Computed values

second transition state in the aqueous cleavage of the Ge-Ge bond of GeH(GeH3)2-GeH3 (a cluster model of germanium) by F⁻, 3 further explicit waters, etchant at 1 mol/L, direct path with no adduct; at this point: Ge-O forms and H transfer / ωB97M-V/SMD//B3LYP-D4 / intrinsic atomic orbital (IAO) charge on the Ge center: 0.58 e / IAO atomic charge on the departing Ge atom: -0.11 e / WBI of the forming Ge–O bond: 0.36
Mg-doped monoclinic HfO₂ (P21/c) with Mg on 3.12% of cation sites and charge-compensating vacancies on 1.56% of O sites, epitaxially strained to the (111) plane of the polar phase at +1% biaxial strain, in its own lowest-energy orientation, single Hf₃₁MgO₆₃ SQS / r2SCAN+rVV10 / average Born effective charge of Mg: 2.28 e / average Born effective charge of Hf: 5.13 e / average Born effective charge of O: -2.56 e
amorphous Si₃N₄ film surface with NH₂ and NH site densities of 4.3 and 4.3 nm⁻², respectively, reaction Ru(chd)(CO)3 → RuC9H8O3(NH2)* (in which the surface's Si-N bond parts, with what it took from the surface in brackets; Ru(chd)(CO)3 = tricarbonyl(1,3-cyclohexadiene)ruthenium) at a full inhibitor layer of acetylacetone (enol) (bound by Hacac + NH2* → C5H7O2* + NH3; 3.4 per nm²), less one molecule per cell,, 10 Pa gas pressure, 1.16 nm² cell / transition-state theory on optB88-vdW//r2SCAN+rVV10 (remark: not checked against measurements; a lower path may exist; its edge-sharing tetrahedra may be unusually reactive; one patch of a glass that a learned potential made; the slab has a lower form; with estimated vibrations) / log10(k/s⁻¹) from the adsorbed state at 250 °C: -5.8
oxygen vacancy near the a-Al₂O₃/a-InGaZnO₄ interface, d = 5.1 Å from interface 1 into a-Al₂O₃, local coordination 4 × Al / hybrid DFT (HSE06) (remark: one site in one model; one charge is only metastable; a nearby site is lower; a lower state of another sort isn't counted; a lower structure may be missing; this method missed its lab check) / Fermi level above the amorphous Al₂O₃ VBM at which charge states +2 and 0 have equal formation energy: 3.25 eV / trap level (+2/0) below E_C of a-Al₂O₃: 2.19 eV
amorphous InGaZnO4 (cooled at 3 K/ps), O atom (bonded to 2 In and 1 Zn; 2.70 Å from the defect) at an O vacancy holding one H (charge -1; as H on metal; the missing O was bonded to 2 In and 1 Ga; nearest metals Ga at 1.7 Å, In at 1.8 Å, In at 2.2 Å, Ga at 3.3 Å and Zn at 3.5 Å) / HSE06 on r2SCAN geometries (remark: such values missed their lab check; a learned potential made the glass; it may ionize in a larger cell; metals trap two of the electrons, and in HSE06 such forms are almost never as stable as charge +1; the sign means little, as η is near 1) / nuclear quadrupole coupling constant C_Q of ¹⁷O: -3.77 MHz
gas-phase formation of Ga(C₂H₅)(CH₃)₂ and Al(C₂H₅)₂(CH₃) from Ga(CH₃)₃ and Al(C₂H₅)₃ via ligand exchange / r2SCAN-D4//ωB97X-D3(BJ) (remark: not checked against measurements) / enthalpy change of the reaction at 298 K: -4.2 kJ/mol
neutral Si–O bond hydrolysis in Si(OH)₂F–OSi(OH)₃ (SiO₂ cluster model) in water, pure water, 3 explicit water molecules added, via the associative pathway / LC-ωPBE-D3(BJ)/SMD//B3LYP-D4 (remark: this method missed its lab check; in ωB97M-V/SMD it lies below a neighboring minimum, so is no barrier from that side) / ΔG of TS2 vs. separated reactants (H transfer, 25 °C): 38.6 kJ/mol / G(TS3, H transfer) − G(isolated reactants) at 25 °C: 46.2 kJ/mol
gaseous AlMe2(NH2), name: amidodimethylaluminium / ωB97M-V//ωB97X-D3(BJ) (remark: not checked against measurements; more diffuse functions might bind the anion more; the ion is at best metastable) / adiabatic electron affinity (AEA): -0.41 eV / E(neutral) − E(anion) at the anion's equilibrium geometry: 0.16 eV
InGaZnO4 (R3m) with Lu on 11.1% of the In sites (1.4×10²¹ cm⁻³), crystal with Ga and Zn in separate layers, periodic array of neutral dopants, at the undoped r2SCAN lattice, no spin-orbit coupling / DFT (r2SCAN) (remark: not checked against measurements) / conduction band velocity normalized to the undoped band's at the level one electron per dopant would reach (corrected for the dopant array's band folding): 0.99 / conduction-band unfolding weight at the nominal Fermi energy for one electron per impurity: 97 % / Lu character of the conduction band at the Fermi level corresponding to one electron per dopant: 0.8 % / percentage contribution of the replaced atom to the undoped conduction band, at the level it would fill to if each dopant gave one electron: 3.0 %
amorphous In-Ga-Zn-O (In:Ga:Zn = 2:1:3), In atom (neighbours O at 2.10, 2.12, 2.16, 2.26 and 2.31 Å; nearest metal Ga at 3.10 Å; 2.56 Å from the defect) at interstitial H (charge +1; as a hydroxyl; nearest metals Ga at 2.4 Å, In at 2.6 Å, In at 2.7 Å, In at 2.8 Å and In at 3.1 Å) / DFT (r2SCAN) (remark: such values missed their lab check, which had only other elements; a learned potential made the glass) / ¹¹⁵In NMR quadrupolar coupling parameter C_Q: 290 MHz / asymmetry η_Q of the quadrupole coupling tensor: 0.71
monoclinic hafnia (space group P2₁/c, monoclinic), H in an interstitial position (Hᵢ), charge -1, C1 symmetry, local vibrational mode: the 3rd highest of 3 / DFT (r2SCAN) / wave number within the harmonic approximation: 1006 cm⁻¹
Rh_5/α-cristobalite SiO₂(101) with 4.9 single Si–OH groups per nm², lowest-energy flat-lying configuration / r2SCAN+rVV10 / shortest Rh-Rh bond length in the cluster: 2.38 Å / min. distance to a surface oxygen atom: 2.11 Å / Q_Bader of the cluster: 0.04 e / net spin magnetisation of the cluster by Hirshfeld partitioning: 6.9 μ_B / adhesion energy relative to the free cluster frozen in its supported geometry (positive = bound): 2.25 eV
V2H (space group C2/m), axes b < a < c / PBEsol + Boltzmann transport with electron-phonon scattering (remark: the same calculation in r2SCAN missed its lab check on Hall coefficients for a constant mean free path; the lattice has imaginary phonons at 295 K in one or more functionals) / ordinary Hall coefficient R_0 in the weak-field limit at 295 K, averaged over directions (negative for electron-like carriers): 1.55 ×10⁻¹⁰ m³/C / lattice-scattering-limited Hall mobility at 295 K based on averages over directions: 8.2 cm²/Vs
HF/H₃O⁺ pathway for Si–N cleavage of the SiO_xN_y model cluster Si(NHSiH₃)(OSiH₃)(OH)-NHSiH₃ in water, with 3 extra water molecules treated explicitly, 1 mol L⁻¹ preassembled etchant, via an associative pathway / ωB97M-V/SMD//B3LYP-D4 (remark: this method missed its lab check; ωB97M-V's Si-N barriers are far below those from measured etch rates) / gas-phase electronic term ΔE‡_gas of the Gibbs energy of activation at 25 °C: -101.8 kJ/mol / implicit solvation contribution to the free energy barrier at 25 °C: 55.1 kJ/mol / ZPE contribution to ΔG‡ at 25 °C: 15.7 kJ/mol / thermal enthalpy term in the activation free energy at 25 °C: -0.8 kJ/mol / contribution of the entropy of activation to ΔG‡ at 25 °C (−TΔS‡): 58.4 kJ/mol
bare, unpassivated (101) surface of the anatase polymorph of TiO₂, surface Ti atom (bonded to 6 O; 1.4 Å below the surface's top heavy atom; one of 6 alike) / HSE06 ΔSCF on r2SCAN+rVV10 geometries (remark: its calibration, in a metal, may not carry over; less sure for a transition metal in a compound) / binding energy E_b of the titanium 2p3/2 level with respect to the vacuum level on a scale anchored to one measured peak: 463.70 eV
aluminum nitride, N-on-Al antisite defect (NAl), net charge -1, electron spin 1/2, roughly Cs local symmetry / r2SCAN on HSE06 geometries / total spin population on the Al atoms: 0.08 electrons / total spin population on the N atoms: 0.92 electrons
gas-phase reaction NbF5(NCMe) → NbF5 + MeCN, NCMe: acetonitrile / ωB97M-V//PBE0-D3(BJ) (remark: not checked against measurements) / bond dissociation enthalpy at 298 K: 80.6 kJ/mol / ΔG_rxn at 298 K and 1 bar: 38 kJ/mol / ΔG_rxn at 500 K and 1 bar: 6 kJ/mol / ΔG_rxn at 700 K and 1 bar: -24 kJ/mol
the gas-phase dissociative electron attachment e⁻ + GaCl3(AsH3) → GaCl2(AsH3) + Cl⁻ / PBE0-D3(BJ)//ωB97X-D3(BJ) (remark: not checked against measurements) / E_th (thermochemical, 0 K): 0.73 eV
amorphous In-Ga-Zn-O (In:Ga:Zn = 3:1:1), O atom (bonded to 3 In and 1 Ga; 3.89 Å from the defect) at an O vacancy (charge +2; the missing O was bonded to 2 In and 2 Zn; nearest metals In at 2.0 Å, Zn at 2.3 Å, Zn at 2.3 Å, In at 3.0 Å and Zn at 3.4 Å) / DFT (r2SCAN) (remark: not checked against measurements; a learned potential made the glass; includes a lasting rearrangement of the glass; without the cell's charged background, about 0.2 eV higher per unit of positive charge; with the core hole its sign may differ) / O 1s binding energy shift in the initial-state approximation, relative to the O mean in the pristine film: 0.62 eV / initial-state O 1s core-level shift (CLS) from the same atom's binding energy in the pristine structure: 0.46 eV
CoSi (space group P213), off-center F on Co's site / PBEsol + defect scattering theory (remark: not checked against measurements; only the initial slope, as a whole at.% may add far less; may not be converged with the cell's size) / specific residual resistivity (dilute limit): 783 μΩ cm per at.%
perovskite SrHfO₃ supercell of 8 formula units with 1 O replaced by N and another 1 by F, lowest-energy configuration found, zero stress, space group P1 / r2SCAN+rVV10 (remark: not checked against measurements) / calculated VBM–CBM gap: 4.1 eV
removal of one hydrogen atom from an isolated Sn(O)H molecule to leave SnO / B2GP-PLYP-D3(BJ)//ωB97X-D3(BJ) (remark: not checked against measurements) / bond dissociation energy at 0 K: 0.36 eV
CH₃-passivated Si(111) with one CH₃ per outermost Si atom, etch step (*Si)3Si(CH3) + HCl(g) → (*Si)2SiCl(CH3) + *SiH (HCl breaking the Si-Si back bond), cell area 1.15 nm² / r2SCAN+rVV10 (remark: this method missed its lab check on barriers) / activation energy E_a with respect to the adsorbed reactant state: 2.09 eV / E_TS (relative to separated reactants): 1.95 eV / reverse activation barrier: 1.01 eV
carbon (space group Fd-3m, cubic), Hfᵢ migration, path: the lowest for long-range travel, charge 0 / DFT (PBEsol) (remark: a rival form or path lies close; the same calculation in r2SCAN missed its lab check) / volume of migration, defined as +∂E_m/∂p: 1.4 Å^3 / strain derivative of the migration barrier for biaxial strain in the (001) plane (tensile positive), minimum over orientations: -95 meV/% / rate of change of the diffusion barrier with equibiaxial tensile strain in the (001) plane, highest value over orientations: -14 meV/% / minimum strain derivative of the migration barrier over orientations, uniaxial stress along [110] (tensile strain positive): -444 meV/% / (∂E_m/∂ε)_max over orientations, uniaxial stress along [110], tension positive: 431 meV/%